Calculated properties

SrAg2Ge2 in I4/mmm / RPBE (remark: not checked against measurements) / combined area of the spin-up and spin-down Fermi surfaces: 19.3 Å⁻² / v_F (Fermi-surface average): 8.60 ×10⁵ m/s / density of states at the Fermi level: 0.329 states/(eV atom)
D022 Al3Nb in I4/mmm, Al3Ti-type structure / RPBE (remark: not checked against measurements) / combined area of the spin-up and spin-down Fermi surfaces: 4.20 Å⁻² / v_F (Fermi-surface average): 3.93 ×10⁵ m/s / density of states at the Fermi level: 0.166 states/(eV atom)
PdBi in P63/mmc / RPBE (remark: not checked against measurements) / combined area of the spin-up and spin-down Fermi surfaces: 28.8 Å⁻² / v_F (Fermi-surface average): 9.62 ×10⁵ m/s / density of states at the Fermi level: 0.501 states/(eV atom)
LiAg2Al in Fm-3m / LAK (remark: not checked against measurements) / combined area of the spin-up and spin-down Fermi surfaces: 35.0 Å⁻² / v_F (Fermi-surface average): 13.1 ×10⁵ m/s / density of states at the Fermi level: 0.260 states/(eV atom)
half-Heusler MgPtSb in F-43m / r²SCAN (remark: not checked against measurements) / combined area of the spin-up and spin-down Fermi surfaces: 26.6 Å⁻² / v_F (Fermi-surface average): 9.25 ×10⁵ m/s / density of states at the Fermi level: 0.400 states/(eV atom)
ScCu2Si2 in I4/mmm / r²SCAN+SOC (remark: not checked against measurements) / combined area of the spin-up and spin-down Fermi surfaces: 16.6 Å⁻² / v_F (Fermi-surface average): 7.73 ×10⁵ m/s / density of states at the Fermi level: 0.202 states/(eV atom)
δ-Ni5Ga3, with b the longer of the a and b axes / TASK (remark: not checked against measurements) / combined area of the spin-up and spin-down Fermi surfaces: 23.7 Å⁻² / v_F (Fermi-surface average): 4.63 ×10⁵ m/s / density of states at the Fermi level: 0.452 states/(eV atom)
fluorite-type CoSi2 in Fm-3m / r²SCAN+SOC (remark: not checked against measurements) / combined area of the spin-up and spin-down Fermi surfaces: 32.7 Å⁻² / v_F (Fermi-surface average): 8.17 ×10⁵ m/s / density of states at the Fermi level: 0.320 states/(eV atom)
beta-PdCu / RPBE (remark: not checked against measurements) / combined area of the spin-up and spin-down Fermi surfaces: 30.1 Å⁻² / v_F (Fermi-surface average): 6.49 ×10⁵ m/s / density of states at the Fermi level: 0.714 states/(eV atom)
ThCr2Si2-type ScCo2Si2 / PBEsol (remark: not checked against measurements) / combined area of the spin-up and spin-down Fermi surfaces: 22.0 Å⁻² / v_F (Fermi-surface average): 4.48 ×10⁵ m/s / density of states at the Fermi level: 0.525 states/(eV atom)
ZrAu3 in Pmmn, with the a axis shorter than b / RPBE (remark: not checked against measurements) / combined area of the spin-up and spin-down Fermi surfaces: 21.5 Å⁻² / v_F (Fermi-surface average): 5.06 ×10⁵ m/s / density of states at the Fermi level: 0.543 states/(eV atom)
alpha-MoSi2 in I4/mmm / r²SCAN (remark: not checked against measurements) / combined area of the spin-up and spin-down Fermi surfaces: 5.19 Å⁻² / v_F (Fermi-surface average): 6.43 ×10⁵ m/s / density of states at the Fermi level: 0.0684 states/(eV atom)
niccolite (NiAs) / r²SCAN (remark: not checked against measurements; the lattice has imaginary phonons at 295 K in one or more functionals) / combined area of the spin-up and spin-down Fermi surfaces: 36.0 Å⁻² / v_F (Fermi-surface average): 7.66 ×10⁵ m/s / density of states at the Fermi level: 0.453 states/(eV atom)
Cu2TiAl in Fm-3m / HSE06 (remark: not checked against measurements) / combined area of the spin-up and spin-down Fermi surfaces: 26.5 Å⁻² / v_F (Fermi-surface average): 6.78 ×10⁵ m/s / density of states at the Fermi level: 0.325 states/(eV atom)
C15 Al2Sc in Fd-3m / HSE06 (remark: not checked against measurements) / combined area of the spin-up and spin-down Fermi surfaces: 21.8 Å⁻² / v_F (Fermi-surface average): 6.01 ×10⁵ m/s / density of states at the Fermi level: 0.441 states/(eV atom)
WC-type MoP / RPBE (remark: not checked against measurements) / combined area of the spin-up and spin-down Fermi surfaces: 27.0 Å⁻² / v_F (Fermi-surface average): 6.53 ×10⁵ m/s / density of states at the Fermi level: 0.409 states/(eV atom)
Au3Cd in Pm-3m / LAK (remark: not checked against measurements) / combined area of the spin-up and spin-down Fermi surfaces: 35.4 Å⁻² / v_F (Fermi-surface average): 14.5 ×10⁵ m/s / density of states at the Fermi level: 0.275 states/(eV atom)
Li2MgIn in Fm-3m / PBEsol (remark: not checked against measurements) / combined area of the spin-up and spin-down Fermi surfaces: 27.0 Å⁻² / v_F (Fermi-surface average): 10.1 ×10⁵ m/s / density of states at the Fermi level: 0.307 states/(eV atom)
Cd3In in Pm-3m / HSE06 (remark: not checked against measurements; the lattice has imaginary phonons at 295 K in one or more functionals) / combined area of the spin-up and spin-down Fermi surfaces: 36.2 Å⁻² / v_F (Fermi-surface average): 17.1 ×10⁵ m/s / density of states at the Fermi level: 0.304 states/(eV atom)
PdAl in P213 / TASK (remark: not checked against measurements) / combined area of the spin-up and spin-down Fermi surfaces: 16.6 Å⁻² / v_F (Fermi-surface average): 7.15 ×10⁵ m/s / density of states at the Fermi level: 0.233 states/(eV atom)
CaCu2Si2 in I4/mmm / HSE06 (remark: not checked against measurements) / combined area of the spin-up and spin-down Fermi surfaces: 24.7 Å⁻² / v_F (Fermi-surface average): 10.1 ×10⁵ m/s / density of states at the Fermi level: 0.248 states/(eV atom)
D022 VNi3 / LAK (remark: not checked against measurements) / combined area of the spin-up and spin-down Fermi surfaces: 24.6 Å⁻² / v_F (Fermi-surface average): 3.83 ×10⁵ m/s / density of states at the Fermi level: 0.503 states/(eV atom)
Pd5ZnP in P4/mmm / r²SCAN (remark: not checked against measurements) / combined area of the spin-up and spin-down Fermi surfaces: 20.1 Å⁻² / v_F (Fermi-surface average): 6.76 ×10⁵ m/s / density of states at the Fermi level: 0.289 states/(eV atom)
ScNi2Ga in Fm-3m / HSE06 (remark: not checked against measurements; this method has a lower state, which isn't used) / combined area of the spin-up and spin-down Fermi surfaces: 35.7 Å⁻² / v_F (Fermi-surface average): 6.83 ×10⁵ m/s / density of states at the Fermi level: 0.442 states/(eV atom)